Computed values

transition-state theory on r²SCAN+rVV10 predicts that the reaction Si-C + HF → Si-F + H-C of one molecule with one Si-C bond in organosilicate glass (SiCOH) with 25% of the bridging O atoms replaced by CH₂ (Si₃₂C₁₆O₄₈H₃₂ supercell) (representative scissile bond of 1.85 Å, attacked Si center bearing 2 O and 2 C, departing C bearing 2 H and 2 Si, angled 105°, 109° and 118° from that bond) (remark: not checked against measurements; the glass is a bond-switching model; may be several orders of magnitude too high; no tunnelling or back reaction) has a common logarithm of the rate constant in s⁻¹ at T = 25 °C, given a molecule neighboring the bond of -20.8 and a log10 of the reaction rate per bond in s⁻¹ at 25 °C, in equilibrium with the gas at 1 bar of -20.8.

transition-state theory on PBE0-D3(BJ) with Lindemann falloff gives the gas-phase reaction Al(CH3CH2CH2CH2)(CH3)2 → AlH(CH3)2 + CH3CH2CHCH2 (remark: the same calculation in ωB97M-V missed its lab check on main-group rates; the saddle lies below the separated products) a log10 k (s⁻¹) at 300 °C in 100 Pa N₂ of 2.5.

transition-state theory on ωB97M-V//PBE0-D3(BJ) with Lindemann falloff predicts that the gas-phase reaction Al(CH3CH(CH2)CH3)2(MeCp) → AlH(CH3CH(CH2)CH3)(MeCp) + CH3C(CH2)CH3 (remark: this method missed its lab check on main-group rates) has a log10 k (s⁻¹) at 300 °C in 100 Pa N₂ of -0.1.

BEEF-vdW + harmonic transition-state theory on rescaled rev-vdW-DF2 geometries and vibrations predicts that outward diffusion of S at the Ni/Si-terminated NiSi(111) surface (axes b < a < c, 1.3 S atoms/nm², from its most stable site up to 2.15 Å deep to that on the surface) (remark: not checked against measurements; a whole plane shifted sideways, so it may depend on the slab's size; metastable, as a structure with a displaced host atom lies over 1 eV lower; rough, as the saddle is mainly a motion of other atoms; the saddle leads to a state with a displaced host atom; almost no barrier, so only a formal rate) has a rate constant at 200 °C expressed as log₁₀(k/s⁻¹) of 12.8, a rate constant at 300 °C expressed as log₁₀(k/s⁻¹) of 12.8 and a rate constant at 400 °C expressed as log₁₀(k/s⁻¹) of 12.8.

BEEF-vdW + harmonic transition-state theory on rescaled rev-vdW-DF2 geometries and vibrations gives inward diffusion of C at the Rh(111) surface (1.8 C atoms/nm², from its most stable site on the surface to that up to 2.15 Å deep) a rate constant at 200 °C expressed as log₁₀(k/s⁻¹) of 2.7, a rate constant at 300 °C expressed as log₁₀(k/s⁻¹) of 4.5 and a rate constant at 400 °C expressed as log₁₀(k/s⁻¹) of 5.8.

BEEF-vdW + harmonic transition-state theory on rescaled rev-vdW-DF2 geometries and vibrations predicts that oxygen ingress at the (0001) face of ruthenium (1.7 oxygen atoms nm⁻², surface to subsurface (depth ≤ 2.15 Å), most stable site in each region) has a rate constant at 200 °C expressed as log₁₀(k/s⁻¹) of -28.8, a rate constant at 300 °C expressed as log₁₀(k/s⁻¹) of -21.5 and a rate constant at 400 °C expressed as log₁₀(k/s⁻¹) of -16.4.

transition-state theory on PBE0-D3(BJ) with Lindemann falloff gives the gas-phase reaction HCOOH → CO2 + H2 (remark: the same calculation in ωB97M-V missed its lab check on main-group rates) a log10 k (s⁻¹) at 300 °C in 100 Pa N₂ of -12.8.

BEEF-vdW + harmonic transition-state theory on rescaled rev-vdW-DF2 geometries and vibrations gives migration of atomic nitrogen into the Ir(211) stepped surface (1.4 N nm⁻², initial state: lowest-energy site ≤ 2.15 Å deep, final state: lowest-energy site 2.15–4.3 Å deep) a rate constant at 200 °C expressed as log₁₀(k/s⁻¹) of -15.6, a rate constant at 300 °C expressed as log₁₀(k/s⁻¹) of -10.6 and a rate constant at 400 °C expressed as log₁₀(k/s⁻¹) of -7.1.